Simulation summary

[SevenNet-0 (machine-learned potential)] ordered Cs₀.₅Rb₀.₅YSe₂ (112̄0) surface in No. 187, film 8.4 angstroms in thickness: surface energy = 0.41 J/m2